{"compound": "AlCoB", "space_group": "I4/mmm", "method": "DFT (r2SCAN)", "calculated E_gap [eV]": 0.00}
{"compound": "TiSc₂Sb₂S₈", "space_group": "C2/m", "method": "HSE06+D3", "calculated E_gap [eV]": 1.52}
{"compound": "CrGa₂ScSe₆", "space_group": "Cm", "method": "r²SCAN+rVV10", "calculated E_gap [eV]": 1.25}
{"compound": "Ti₈Mg₆N₇", "space_group": "P3̄1m", "method": "DFT (r2SCAN)", "calculated E_gap [eV]": 0.00}